DFT results

| Compound | Case | Method | Remark | Result |
|---|---|---|---|---|
| amorphous InGaZnO4 with a low mass density of 4.75 g cm⁻³ | 96 O atoms, defect-free, melt-quenched sample 2 | r²SCAN | such values missed their lab check; a learned potential made the glass | all-site mean magnitude of C_Q (e²qQ/h) for ¹⁷O 4.35 MHz; average magnitude of C_Q(¹⁷O) for the 73 O atoms bonded to 3 metals 4.89 MHz; average magnitude of C_Q(¹⁷O) for the 23 O atoms bonded to 4 metals 2.65 MHz |
| amorphous 2:2:1 indium-gallium-zinc oxide | 98 O atoms, defect-free, melt-quenched sample 2 | LAK on r2SCAN geometries | such values missed their lab check; a learned potential made the glass | all-site mean magnitude of C_Q (e²qQ/h) for ¹⁷O 3.81 MHz; average magnitude of C_Q(¹⁷O) for the 65 O atoms bonded to 3 metals 4.54 MHz; average magnitude of C_Q(¹⁷O) for the 31 O atoms bonded to 4 metals 2.39 MHz |